## α-cristobalite SiO2(101) slab bearing 4.9 single silanols (≡Si-OH) per square nanometer of surface, band of the O-H stretch of hydrogen-bonded OH bonded to Si (the lower in wavenumber of 2 such; one mode per cell) at the reacting site after the step O-Ru(EtCp)* + N2H4 → O-Ru(NHNH2)* + EtCpH (earlier: Ru(EtCp)(dmpd) binds at O-H and loses dmpd as Hdmpd; dmpd = 2,4-dimethylpentadienyl), cell area 1.6 nm²
rev-vdW-DF2 results
remark: the product may have lower forms
average length of the stretching bonds: 1.035 angstrom